{"compound": "Be2GeO4", "space_group": "Pnma", "system": "(011) surface", "method": "DFT (r2SCAN)", "surface energy [J/m2]": 1.00}
{"compound": "(20-21)-oriented hexagonal Hf₃Ti₂Si₃B surface", "space_group": "P6₃/mcm", "method": "DFT (r2SCAN)", "surface energy [J/m2]": 2.49}
{"compound": "(111)-oriented orthorhombic Li₂ZnAl₂(CN₂)₅ surface", "space_group": "C222", "method": "DFT (r2SCAN)", "remark": "perhaps lowered by a distortion", "surface energy [J/m2]": 0.80}
{"compound": "CdGa2SnP4", "space_group": "P-42m", "system": "(211) surface", "method": "DFT (r2SCAN)", "surface energy [J/m2]": 0.84}
{"compound": "(11-20)-oriented trigonal SbAsSe₃ surface", "space_group": "P3m1", "method": "r2SCAN+rVV10", "surface energy [J/m2]": 0.39}
{"compound": "(001)-oriented tetragonal CsAu₃Ga₄ surface", "space_group": "P4/mmm", "system": "terminated at a different atomic plane", "method": "r2SCAN+rVV10", "surface energy [J/m2]": 0.56}
{"compound": "(11-20)-oriented trigonal Mn₃CoNi₂ surface", "space_group": "P-3m1", "method": "DFT (r2SCAN)", "surface energy [J/m2]": 2.38}
{"compound": "(001)-oriented monoclinic Au₂SbAsTe₂ surface", "space_group": "P2₁", "method": "r2SCAN+rVV10", "surface energy [J/m2]": 0.23}
{"compound": "In2PbSnBi2", "space_group": "P-6m2", "system": "(11-20) surface", "method": "DFT (r2SCAN)", "surface energy [J/m2]": 0.32}
{"compound": "(20-1)-oriented monoclinic TiSi₃₉C₄₀ surface", "space_group": "Pm", "method": "DFT (r2SCAN)", "remark": "may be polar", "surface energy [J/m2]": 3.82}
{"compound": "(100)-oriented tetragonal MnCo₅Ge₂ surface", "space_group": "P4/mmm", "method": "DFT (r2SCAN)", "surface energy [J/m2]": 1.89}
{"compound": "Cs2MgCdBr6", "space_group": "Fm-3m", "system": "(210) surface", "method": "r2SCAN+rVV10", "surface energy [J/m2]": 0.30}